First-principles data

formula, case, method, remark, isotropic ²⁹Si hyperfine coupling a [MHz], axial ²⁹Si hyperfine coupling b (A∥ = a + 2b) [MHz]
Si, "Ru_i, charge 0, spin 1, about Td symmetry, nucleus: Si with 4 Si at 2.35 to 2.39 Å and 1 Ru at 2.74 Å, 2.74 Å from the atom with the most spin, mean of 6 alike", r2SCAN on HSE06 geometries, the isotropic part lacks core polarization, 1.71, 0.73